Zn2CdMgSi2O8 (Pm)
functional: SevenNet-0+D3(BJ) (machine-learned potential)
bulk modulus: 172 GPa

ZnRhSr (P4/nmm)
functional: DFT-PBEsol
bulk modulus: 38 GPa

PdSc6Si2 (P-62m)
functional: SevenNet-l3i5 (machine-learned potential)
bulk modulus: 89 GPa

Mg4PdAl (I422)
functional: MACE-MPA-0 (machine-learned potential)
bulk modulus: 57 GPa

Al3MoSc4 (I4/mmm)
functional: PET-MAD-S 1.6 (machine-learned potential)
bulk modulus: 87 GPa

Al2CuAgSe4 (Amm2)
functional: DFT-r2SCAN
bulk modulus: 65 GPa

BaSrZn2SiSn (P3m1)
functional: MACE-MPA-0 (machine-learned potential)
bulk modulus: 40 GPa

SrPtAl2Si (I4mm)
functional: PET-OMAD-S (machine-learned potential)
bulk modulus: 85 GPa